Relaxed structures from a DFT study of Ga on As's site at the As core of the Lomer edge dislocation in GaAs (F-43m)

They can include metastable forms and reference structures, such as a clean host or a free molecule. Learned potentials proposed many of the starting structures, and made any amorphous part.

The defect in the dipole's cell (As279Ga281, charge +2), relaxed in r2SCAN:
560
Lattice="19.9079 -20.1493 -2.0116 19.9108 20.1493 1.9971 0 0 16.0337" pbc="T T T"
Ga 19.95 -18.001 -0.008
As 22.046 -16.566 -0.013
As 18.075 -16.505 -0.01
Ga 24.443 -12.284 -0.014
Ga 20.453 -12.247 -0.013
Ga 16.556 -12.134 -0.009
Ga 12.632 -11.977 -0.005
As 26.517 -10.882 -0.013
As 22.464 -10.809 -0.015
As 10.607 -10.679 -0.004
As 14.64 -10.673 -0.008
As 18.543 -10.745 -0.012
Ga 8.62 -6.674 0.001
Ga 12.607 -6.675 -0.007
Ga 16.517 -6.56 -0.01
Ga 20.391 -6.456 -0.014
Ga 24.402 -6.454 -0.014
Ga 28.489 -6.374 -0.013
Ga 32.58 -6.38 -0.012
As 10.614 -5.369 -0.003
As 6.713 -5.228 0.001
As 14.514 -5.225 -0.007
As 18.37 -5.027 -0.012
As 22.344 -4.996 -0.015
As 26.379 -4.965 -0.014
As 34.691 -4.975 -0.012
As 30.54 -4.853 -0.011
Ga 9.394 -1.255 -0.006
Ga 11.83 -1.254 -0.003
Ga 5.545 -0.827 -0.001
Ga 15.666 -0.826 -0.007
Ga 1.535 -0.743 0
Ga 19.648 -0.741 -0.012
Ga 37.325 -0.697 -0.014
Ga 23.57 -0.614 -0.047
Ga 27.789 -0.639 -0.009
Ga 33.239 -0.614 -0.012
As 19.55 -19.401 1.996
Ga 18.297 -15.091 1.994
Ga 22.265 -15.142 1.992
As 20.335 -13.669 1.991
As 24.353 -13.741 1.989
As 16.482 -13.507 1.997
Ga 18.551 -9.351 1.991
Ga 22.473 -9.36 1.988
Ga 26.511 -9.389 1.99
Ga 10.611 -9.334 2
Ga 14.639 -9.328 1.996
As 8.601 -8.017 2.005
As 12.624 -8.018 1.998
As 16.59 -7.927 1.993
As 20.49 -7.885 1.987
As 24.476 -7.919 1.988
As 28.519 -7.873 1.991
Ga 10.617 -4.039 2.002
Ga 6.83 -3.867 2.006
Ga 14.397 -3.867 1.998
Ga 18.169 -3.62 1.993
Ga 22.156 -3.537 1.968
Ga 26.282 -3.496 1.982
Ga 34.826 -3.519 1.992
Ga 30.534 -3.368 2.005
As 8.786 -2.527 1.998
As 12.444 -2.523 2.004
As 5.106 -2.217 2.002
As 16.116 -2.212 1.998
As 20.051 -2.126 1.993
As 36.989 -2.115 1.99
As 24.113 -2.028 1.952
As 28.29 -2.026 1.992
As 32.832 -2.021 1.991
Ga 8.189 1.9 1.998
Ga 13.033 1.904 2.002
Ga 4.056 2.095 2.001
Ga 17.163 2.103 2.003
Ga 25.059 2.1 1.987
Ga 21.177 2.187 2.021
Ga 35.924 2.211 1.99
Ga 28.788 2.655 1.968
Ga 32.265 2.693 1.997
As 10.612 3.102 2
As 6.244 3.457 1.996
As 14.978 3.461 2.002
As 19.077 3.596 2.004
As 23.073 3.65 2.02
As 26.731 3.864 1.988
As 34.288 3.945 1.995
As 30.512 4.271 1.992
Ga 8.604 7.719 1.999
Ga 12.629 7.717 2
Ga 16.698 7.862 2.001
Ga 20.688 7.895 2
Ga 24.587 7.997 1.996
Ga 28.499 8.156 1.992
As 10.617 9.242 1.999
As 14.624 9.262 2
As 18.678 9.332 2.001
As 22.604 9.389 2
As 26.498 9.468 1.999
Ga 24.624 13.582 2
Ga 16.754 13.678 2
Ga 20.757 13.667 2
As 18.814 15.12 1.999
As 22.77 15.109 1.999
Ga 19.949 -18.002 4
As 22.045 -16.566 3.996
As 18.074 -16.505 3.999
Ga 24.442 -12.284 3.994
Ga 20.453 -12.246 3.995
Ga 16.557 -12.132 4
Ga 12.633 -11.977 4.002
As 26.516 -10.882 3.994
As 22.464 -10.808 3.992
As 10.61 -10.677 4.004
As 14.64 -10.672 4
As 18.544 -10.744 3.994
Ga 8.621 -6.675 4.01
Ga 12.605 -6.678 4.004
Ga 16.517 -6.561 3.998
Ga 24.398 -6.454 3.988
Ga 20.395 -6.45 3.98
Ga 28.482 -6.374 3.994
Ga 32.586 -6.387 4
As 10.614 -5.37 4.006
As 6.714 -5.228 4.009
As 14.513 -5.227 4.003
As 18.369 -5.027 3.997
As 22.348 -4.987 3.976
As 26.37 -4.961 3.989
As 34.691 -4.975 3.996
As 30.543 -4.866 4.001
Ga 9.396 -1.252 4.004
Ga 11.831 -1.25 4.007
Ga 5.544 -0.827 4.007
Ga 15.68 -0.821 4.003
Ga 1.532 -0.744 4.008
Ga 19.699 -0.726 4.003
Ga 23.758 -0.674 4.005
Ga 37.317 -0.697 3.994
Ga 27.842 -0.63 3.999
Ga 33.23 -0.618 3.994
As 7.743 0.514 4.001
As 13.481 0.518 4.006
As 3.67 0.692 4.005
As 17.555 0.698 4.003
As 21.595 0.757 4
As 25.652 0.836 4.046
As 35.429 0.825 3.994
As 29.287 1.348 3.996
As 31.773 1.351 3.998
Ga 10.614 4.633 4.004
Ga 6.41 4.905 4.002
Ga 14.817 4.907 4.007
Ga 18.869 5.015 4.009
Ga 22.83 5.062 4.009
Ga 26.67 5.27 3.986
Ga 34.379 5.314 3.998
Ga 30.523 5.573 3.993
As 8.582 6.211 4.003
As 12.645 6.21 4.004
As 16.781 6.409 4.008
As 20.799 6.485 4.012
As 24.667 6.621 4.001
As 28.504 6.822 3.995
As 32.533 6.839 3.995
Ga 10.62 10.747 4.004
Ga 14.636 10.752 4.004
Ga 18.673 10.777 4.005
Ga 22.596 10.782 4.003
Ga 26.501 10.815 4.001
As 16.67 12.218 4.004
As 20.659 12.244 4.004
As 24.552 12.214 4.004
As 12.632 12.271 4.004
Ga 22.967 16.519 4.003
Ga 19.002 16.551 4.003
As 21.085 18.002 4.001
As 19.549 -19.4 6.004
Ga 18.297 -15.091 6.003
Ga 22.264 -15.141 6
As 20.334 -13.668 5.999
As 24.352 -13.74 5.998
As 16.482 -13.507 6.004
Ga 22.47 -9.359 5.995
Ga 26.509 -9.39 5.997
Ga 10.607 -9.34 6.014
Ga 14.638 -9.329 6.005
Ga 18.553 -9.347 5.995
As 8.601 -8.018 6.014
As 12.621 -8.022 6.009
As 16.589 -7.927 6.002
As 20.491 -7.879 5.988
As 24.474 -7.918 5.994
As 28.516 -7.874 5.998
Ga 10.615 -4.037 6.009
Ga 6.83 -3.867 6.014
Ga 14.397 -3.865 6.006
Ga 18.173 -3.618 6.002
Ga 22.145 -3.584 5.998
Ga 26.239 -3.515 5.999
Ga 34.824 -3.521 6
Ga 30.533 -3.369 6.002
As 8.784 -2.525 6.006
As 12.443 -2.524 6.013
As 5.106 -2.217 6.011
As 16.119 -2.213 6.006
As 20.058 -2.139 6.001
As 24.071 -2.114 5.997
As 36.986 -2.115 5.999
As 28.242 -2.026 6.005
As 32.827 -2.021 6
Ga 8.189 1.901 6.007
Ga 13.038 1.903 6.01
Ga 4.055 2.095 6.01
Ga 17.174 2.1 6.008
Ga 21.195 2.152 6.006
Ga 25.134 2.202 6.029
Ga 35.923 2.21 5.998
Ga 28.794 2.681 6.001
Ga 32.262 2.686 6.002
As 10.613 3.1 6.008
As 6.243 3.458 6.005
As 14.984 3.458 6.01
As 19.095 3.584 6.008
As 23.073 3.643 6.009
As 26.771 3.934 6.013
As 34.285 3.942 6.001
As 30.526 4.282 6.003
Ga 8.603 7.719 6.007
Ga 12.629 7.717 6.009
Ga 16.698 7.862 6.011
Ga 20.685 7.902 6.012
Ga 24.59 8.001 6.005
Ga 28.501 8.162 6
As 10.616 9.241 6.007
As 14.624 9.262 6.009
As 18.675 9.336 6.012
As 22.605 9.39 6.008
As 26.5 9.47 6.007
Ga 24.625 13.581 6.009
Ga 16.755 13.679 6.008
Ga 20.758 13.666 6.009
As 18.815 15.12 6.008
As 22.771 15.108 6.007
Ga 19.949 -18.002 8.008
As 22.044 -16.565 8.004
As 18.073 -16.505 8.007
Ga 24.441 -12.283 8.002
Ga 20.452 -12.244 8.004
Ga 16.56 -12.129 8.007
Ga 12.633 -11.978 8.017
As 26.515 -10.881 8.003
As 22.463 -10.806 8.001
As 10.607 -10.682 8.023
As 14.64 -10.672 8.011
As 18.547 -10.737 8.003
Ga 8.62 -6.675 8.019
Ga 12.605 -6.676 8.011
Ga 16.516 -6.56 8.007
Ga 20.385 -6.468 8.001
Ga 24.393 -6.464 8.002
Ga 28.478 -6.379 8.003
Ga 32.583 -6.384 8.005
As 10.613 -5.369 8.013
As 6.712 -5.228 8.017
As 14.512 -5.227 8.009
As 18.369 -5.031 8.005
As 22.331 -5.021 8
As 26.368 -4.973 8.002
As 34.689 -4.975 8.005
As 30.533 -4.86 8.005
Ga 9.396 -1.25 8.012
Ga 11.831 -1.249 8.015
Ga 5.544 -0.827 8.016
Ga 15.682 -0.821 8.009
Ga 1.531 -0.743 8.017
Ga 19.701 -0.735 8.006
Ga 23.745 -0.692 8
Ga 37.316 -0.697 8.003
Ga 27.838 -0.624 8.008
Ga 33.228 -0.62 8.005
As 7.743 0.515 8.01
As 13.483 0.518 8.014
As 3.67 0.692 8.013
As 17.559 0.695 8.01
As 21.595 0.75 8.006
As 25.639 0.816 8.012
As 35.427 0.824 8.003
As 29.288 1.35 8.009
As 31.774 1.351 8.008
Ga 10.614 4.632 8.012
Ga 6.409 4.906 8.01
Ga 14.821 4.905 8.013
Ga 18.876 5.007 8.011
Ga 22.843 5.053 8.011
Ga 26.681 5.307 8.015
Ga 34.378 5.312 8.005
Ga 30.529 5.577 8.009
As 8.582 6.211 8.011
As 12.646 6.209 8.012
As 16.787 6.405 8.013
As 20.807 6.477 8.014
As 24.665 6.63 8.014
As 28.518 6.839 8.013
As 32.537 6.843 8.006
Ga 10.618 10.747 8.011
Ga 14.636 10.751 8.014
Ga 18.672 10.781 8.014
Ga 22.599 10.781 8.014
Ga 26.503 10.814 8.014
As 16.669 12.22 8.013
As 20.661 12.243 8.013
As 24.553 12.213 8.013
As 12.632 12.267 8.014
Ga 22.965 16.519 8.012
Ga 19 16.551 8.012
As 21.083 18.002 8.01
As 19.549 -19.4 10.013
Ga 18.297 -15.09 10.011
Ga 22.264 -15.141 10.009
As 20.334 -13.668 10.007
As 24.352 -13.74 10.006
As 16.483 -13.505 10.01
Ga 22.471 -9.361 10.008
Ga 26.509 -9.391 10.008
Ga 10.611 -9.334 10.024
Ga 14.64 -9.327 10.015
Ga 18.552 -9.349 10.013
As 8.601 -8.018 10.023
As 12.624 -8.018 10.017
As 16.59 -7.927 10.011
As 20.49 -7.883 10.012
As 24.474 -7.92 10.01
As 28.516 -7.875 10.008
Ga 10.613 -4.037 10.017
Ga 6.83 -3.867 10.022
Ga 14.397 -3.865 10.012
Ga 18.173 -3.619 10.008
Ga 22.143 -3.588 10.002
Ga 26.239 -3.517 10.005
Ga 34.824 -3.521 10.01
Ga 30.533 -3.37 10.009
As 8.783 -2.525 10.014
As 12.443 -2.525 10.02
As 5.106 -2.217 10.019
As 16.119 -2.213 10.013
As 20.058 -2.14 10.01
As 24.07 -2.119 9.999
As 36.985 -2.115 10.008
As 28.242 -2.027 10.008
As 32.827 -2.021 10.01
Ga 8.189 1.902 10.015
Ga 13.038 1.903 10.016
Ga 4.055 2.095 10.018
Ga 17.174 2.1 10.012
Ga 21.193 2.15 10.008
Ga 25.131 2.2 9.996
Ga 35.923 2.21 10.007
Ga 28.794 2.679 10.019
Ga 32.262 2.686 10.014
As 10.613 3.1 10.015
As 6.243 3.458 10.013
As 14.984 3.458 10.017
As 19.095 3.584 10.015
As 23.071 3.641 10.014
As 26.77 3.93 10.019
As 34.284 3.942 10.009
As 30.525 4.281 10.014
Ga 8.602 7.719 10.015
Ga 12.628 7.717 10.015
Ga 16.698 7.862 10.015
Ga 20.686 7.901 10.014
Ga 24.591 7.998 10.023
Ga 28.498 8.155 10.028
As 10.615 9.241 10.015
As 14.625 9.26 10.016
As 18.676 9.335 10.016
As 22.605 9.388 10.02
As 26.5 9.468 10.02
Ga 24.624 13.582 10.018
Ga 16.754 13.678 10.018
Ga 20.757 13.666 10.017
As 18.814 15.12 10.016
As 22.77 15.108 10.016
Ga 19.95 -18.001 12.016
As 22.045 -16.565 12.012
As 18.074 -16.504 12.015
Ga 24.442 -12.284 12.011
Ga 20.453 -12.246 12.013
Ga 16.557 -12.133 12.017
Ga 12.632 -11.976 12.023
As 26.516 -10.882 12.013
As 22.464 -10.808 12.012
As 10.607 -10.68 12.026
As 14.64 -10.672 12.018
As 18.543 -10.744 12.015
Ga 8.62 -6.675 12.028
Ga 12.607 -6.674 12.02
Ga 16.517 -6.561 12.016
Ga 20.392 -6.456 12.02
Ga 24.398 -6.457 12.015
Ga 28.482 -6.376 12.012
Ga 32.586 -6.387 12.01
As 10.613 -5.37 12.021
As 6.712 -5.228 12.025
As 14.515 -5.226 12.018
As 18.37 -5.029 12.013
As 22.343 -4.999 12.02
As 26.371 -4.965 12.015
As 34.691 -4.976 12.014
As 30.542 -4.867 12.009
Ga 9.396 -1.25 12.019
Ga 11.831 -1.25 12.021
Ga 5.545 -0.827 12.024
Ga 15.68 -0.821 12.015
Ga 1.532 -0.743 12.025
Ga 19.698 -0.727 12.008
Ga 23.753 -0.684 11.989
Ga 37.317 -0.697 12.012
Ga 27.843 -0.635 12.017
Ga 33.23 -0.618 12.016
As 7.743 0.516 12.018
As 13.481 0.518 12.021
As 3.67 0.693 12.021
As 17.554 0.697 12.016
As 21.594 0.756 12.013
As 25.648 0.826 11.979
As 35.428 0.825 12.012
As 29.287 1.346 12.022
As 31.773 1.35 12.018
Ga 10.613 4.633 12.018
Ga 6.409 4.906 12.018
Ga 14.817 4.907 12.018
Ga 18.867 5.015 12.013
Ga 22.828 5.06 12.014
Ga 34.379 5.315 12.011
Ga 30.522 5.57 12.024
As 8.581 6.211 12.019
As 12.644 6.21 12.019
As 16.78 6.409 12.019
As 20.798 6.483 12.016
As 24.667 6.616 12.029
As 28.498 6.81 12.035
As 32.531 6.839 12.018
Ga 10.619 10.746 12.02
Ga 14.637 10.75 12.019
Ga 18.674 10.777 12.022
Ga 22.596 10.782 12.024
Ga 26.501 10.815 12.025
As 16.67 12.217 12.021
As 20.659 12.244 12.021
As 24.552 12.213 12.022
As 12.633 12.266 12.019
Ga 22.965 16.52 12.02
Ga 19 16.551 12.02
As 21.083 18.002 12.018
Ga 26.663 5.252 12.054
As 19.554 -19.4 14.021
Ga 18.297 -15.091 14.02
Ga 22.265 -15.142 14.017
As 20.334 -13.669 14.016
As 24.352 -13.741 14.015
As 16.48 -13.509 14.021
Ga 18.551 -9.351 14.019
Ga 22.472 -9.361 14.016
Ga 26.511 -9.39 14.017
Ga 10.611 -9.334 14.028
Ga 14.639 -9.328 14.022
As 8.6 -8.018 14.031
As 12.624 -8.017 14.023
As 16.59 -7.927 14.02
As 20.489 -7.885 14.019
As 24.476 -7.919 14.018
As 28.519 -7.874 14.017
Ga 10.615 -4.039 14.026
Ga 6.83 -3.867 14.031
Ga 14.397 -3.866 14.021
Ga 18.169 -3.62 14.017
Ga 22.147 -3.553 14.026
Ga 26.282 -3.503 14.021
Ga 34.826 -3.519 14.018
Ga 30.533 -3.369 14.006
As 8.785 -2.527 14.019
As 12.443 -2.524 14.027
As 5.106 -2.217 14.027
As 16.117 -2.211 14.021
As 20.051 -2.129 14.017
As 24.101 -2.057 14.027
As 36.989 -2.115 14.017
As 28.288 -2.028 14.023
As 32.832 -2.021 14.019
Ga 8.189 1.901 14.023
Ga 13.032 1.904 14.023
Ga 4.056 2.095 14.026
Ga 17.16 2.102 14.017
Ga 25.032 2.073 14.04
Ga 21.168 2.187 13.992
Ga 35.923 2.212 14.016
Ga 32.264 2.693 14.02
As 10.611 3.102 14.023
As 6.244 3.458 14.022
As 14.976 3.461 14.025
As 19.071 3.597 14.019
As 23.069 3.647 14.006
As 34.286 3.946 14.014
As 30.508 4.269 14.025
Ga 8.603 7.719 14.024
Ga 12.629 7.717 14.024
Ga 16.698 7.862 14.025
Ga 20.688 7.895 14.027
Ga 24.587 7.996 14.03
Ga 28.499 8.156 14.03
As 10.616 9.241 14.024
As 14.624 9.261 14.025
As 18.678 9.331 14.027
As 22.604 9.388 14.027
As 26.498 9.467 14.027
Ga 24.624 13.582 14.026
Ga 16.755 13.678 14.025
Ga 20.757 13.666 14.026
As 18.814 15.12 14.024
As 22.77 15.109 14.024
Ga 28.788 2.649 14.055
As 26.719 3.837 14.059
As 7.744 0.514 16.026
As 13.473 0.52 16.03
As 3.672 0.693 16.03
As 17.532 0.704 16.027
As 21.508 0.803 16.021
Ga 25.728 0.8 16.049
As 35.439 0.824 16.02
As 29.322 1.286 16.029
As 31.805 1.36 16.026
Ga 10.614 4.633 16.028
Ga 6.41 4.905 16.027
Ga 14.817 4.907 16.03
Ga 18.87 5.015 16.029
Ga 22.843 5.038 16.03
Ga 26.663 5.256 16.033
Ga 34.377 5.312 16.021
Ga 30.524 5.571 16.025
As 8.582 6.211 16.028
As 12.645 6.21 16.029
As 16.782 6.408 16.031
As 20.809 6.472 16.03
As 24.665 6.617 16.03
As 28.499 6.811 16.028
As 32.532 6.839 16.023
Ga 10.62 10.747 16.028
Ga 14.636 10.752 16.029
Ga 18.673 10.777 16.03
Ga 22.595 10.781 16.03
Ga 26.501 10.814 16.029
As 16.67 12.218 16.03
As 20.659 12.244 16.029
As 24.551 12.213 16.03
As 12.632 12.27 16.029
Ga 22.966 16.519 16.028
Ga 19.002 16.551 16.028
As 21.084 18.002 16.026
